DFT results

Ir(CH3NC(CH3)NCH2) adsorbed on Al/Ir-terminated IrAl(110) by rev-vdW-DF2 -> shortest bond from adsorbate Ir to surface Al 2.35 Å, shortest bond from adsorbate Ir to surface Ir 2.45 Å, shortest bond from adsorbate C to surface Ir 2.13 Å, shortest bond from adsorbate N to surface Al 2.00 Å, shortest bond from adsorbate N to surface Ir 2.39 Å, longest C-N bond length within the adsorbate 1.49 Å